Formula, Space group, System, Method, Remark, Result
ZrInCsF6, "C2, No. 5", -, DFT (PBEsol), -, conduction-band effective mass 1.35 m0
Ag8CuNi, Cmmm, -, DFT (r2SCAN), -, lowest optical-branch frequency at the BZ center (negative for an imaginary mode) 67.27 cm^-1
half-Heusler PtHfGe, -, under uniaxial strain of +3.6% in the [001] direction, DFT (r2SCAN), -, lowest optical-branch frequency at the BZ center (negative for an imaginary mode) 157.8 cm^-1; orientation-averaged phonon thermal conductivity at 300 K 16.27 W/mK; lattice contribution to the thermal conductivity normal to the c axis at 300 K 16.51 W/mK; phonon thermal conductivity along the c-axis at 300 K 15.79 W/mK; isotropic average of the lattice thermal conductivity tensor at 300 K in the absence of isotopic disorder 16.81 W/mK
In3Sc6PN2, "C2/m, No. 12", -, DFT (LDA), doubtful: it includes the strain energy of another functional's geometry, ΔH_f -1.29 eV per atom
Zr3Cd2O8, "C2/m, No. 12", under uniaxial strain of -1.6% in the [001] direction, DFT (PBEsol), -, calculated band gap 3.27 eV
PbBa2F6, "Immm, No. 71", "biaxially strained by +1.6% in the (010) plane, cell otherwise fixed", DD-RSH-CAM, -, calculated E_g^dir 9.367 eV
ordered Mg0.25Cd0.5Zn0.25S, "P3m1, No. 156", -, DFT (r2SCAN), doubtful, phonon thermal conductivity along the c-axis at 300 K 5.747 W/mK
AuSb, Cmcm, -, BEEF-vdW, -, volume per atom 26.4 Å3/atom